Ga2PSb [P-4m2] by HSEsol -> computed Eg^dir 0.646 eV
intermetallic Ag₃Ni₃Sn₂ [Pmm2, #25] by DFT-PBE -> formation energy 0.06 eV atom⁻¹